Formula  Space group  Case  Method  Remark  Result
Cu₄Ga₂Sr  I4/mmm  -  r2SCAN meta-GGA  -  density 7.28 g/cm³; energy above competing phases 147 meV/atom; cohesive energy 3.40 eV/atom; states at Fermi level 0.36 per eV per atom
O₅SrTi₂  Pnma  -  the study of doping limits (r2SCAN, against HSE06's band edges)  -  n-type doping limit below the conduction-band bottom -0.14 eV; p-type doping limit above the valence-band top 1.57 eV
AsGa₄Sb₃  P-43m  Cu at an interstitial site  a hydrogen-like model (on r2SCAN+rVV10's band mass)  a hydrogen-like estimate  defect's donor level, below the conduction-band bottom 0.01 eV; defect's deepest level, from the nearer band edge 0.01 eV
(112) Ag₂BaMg₉ surface  I4₁/amd  -  r2SCAN meta-GGA  -  work function 3.4 eV
Ca₄O₅Zn  C2/m  -  r2SCAN meta-GGA  -  density-of-states mass of the electrons 0.45 mₑ; density-of-states mass of the holes 6.38 mₑ; electrons' least distance to the next band, among the states near their edge 1.47 eV; electron mass in the lightest direction 0.43 mₑ; electron mass in the heaviest direction 0.52 mₑ; distance from the electrons' edge to the other spin's 0.00 eV
Ag2ZrTeO6  R-3  (11-23) surface  r2SCAN meta-GGA  -  surface energy 1.1 J/m²
AuNTh  P4/nmm  -  r2SCAN meta-GGA  -  energy of formation -1.4 eV per atom
(001) Ag₂GeHgSe₃Te surface  Cm  -  the study of adsorption in HSE06+D4 (starting from r2SCAN+rVV10's structures)  on one of two sides that nearly tie  adsorption energy of S by HSE06+D4 0.90 eV; adsorption energy of O less that of S by HSE06+D4 0.797 eV